maricite-type MnNaPO4, -1.5% biaxial strain in the (100) plane, other dimensions held
functional: DFT (PBEsol)
remark: not the ground state; doubtful
direction-averaged hole mass m_h (harmonic mean): 4.846 m_e

CrInO3 in R3c, -1% biaxial strain in the (11-20) plane
functional: DFT (PBE)
lattice parameter along the a axis: 5.279 angstrom
c: 13.74 angstrom
mass density: 6.397 g cm⁻³
mean nearest-neighbor separation: 2.012 angstrom
smallest first-neighbour distance of chromium: 1.979 angstrom
longest Cr–X distance (X = first-shell neighbor): 2.058 angstrom

WHfO5 in Pm, +0.75% uniaxial strain along [100]
functional: DFT (PBE)
longest Hf–X distance (X = first-shell neighbor): 2.189 angstrom
average transverse strain: -0.212 %

half-Heusler BiPdLu in F-43m
functional: rev-vdW-DF2
mean atomic volume: 24.5 Å³/atom